DFT results

## La2MgSn2 (#127)
r2SCAN results
formation energy: -0.80 eV/atom

## RbNa2ScF6 (#161)
r2SCAN results
formation energy: -3.52 eV/atom

## AuTaCl7 (#1), non-spin-polarized
r2SCAN+D4 results
formation energy: -1.22 eV/atom

## Cs2LiMn3Cl12 (#12)
r2SCAN+U+rVV10 results
formation energy: -1.54 eV/atom

## ScNiAs (#160), non-spin-polarized
r2SCAN results
formation energy: -1.06 eV/atom

## GdPtSn (F-43m)
r2SCAN results
formation energy: -1.06 eV/atom

## Na4NiPtP4 (#12)
r2SCAN results
formation energy: -0.55 eV/atom

## Ba3Bi5O12 (#1)
r2SCAN results
formation energy: -1.76 eV/atom

## Cs3Zn2CoF9 (#166)
r2SCAN+U results
formation energy: -2.75 eV/atom

## Cs2AgLaF6 (#225)
r2SCAN results
formation energy: -3.15 eV/atom

## MnBeSi (#129)
r2SCAN results
formation energy: -0.10 eV/atom

## Zr2MnAl3 (#194)
r2SCAN results
formation energy: -0.54 eV/atom

## TlPS3 (#71)
PBE results
formation energy: -0.34 eV/atom

## Na3LaSb2 (#31)
r2SCAN+rVV10 results
formation energy: -0.83 eV/atom

## LaMgIO6 (#163)
PBE results
formation energy: -1.82 eV/atom

## KLu2AuO4 (#187)
r2SCAN+rVV10 results
formation energy: -2.76 eV/atom

## alpha-sodium manganese(III) oxide (#12)
PBE results
formation energy: -1.67 eV/atom

## Ti2MnH6 (#225)
r2SCAN results
formation energy: -0.28 eV/atom

## Ta2Fe3Si (#194)
r2SCAN results
formation energy: -0.37 eV/atom

## TiMoB2 (Pmc21)
r2SCAN results
formation energy: -0.85 eV/atom

## MgFe2SnS6 (#164)
r2SCAN results
formation energy: -0.69 eV/atom

## CoO(OH) (cobalt(III) oxide hydroxide) (#8)
r2SCAN+U results
formation energy: -1.18 eV/atom

## Zn2HfS4 (#164)
r2SCAN+rVV10 results
formation energy: -1.21 eV/atom

## MgNb2B6 (#191)
r2SCAN results
formation energy: -0.60 eV/atom